Simulation summary

1. AuPbBi in F-43m: HSE calculated VBM–CBM gap 0.00 eV